Computed values

r²SCAN+rVV10 run on orthorhombic LaWB4 (1 1 0) in No. 55 finished: specific surface energy = 2.40 J/m2
r2SCAN run on half-Heusler YAuSn (1 1 0) finished: specific surface energy = 1.36 J/m2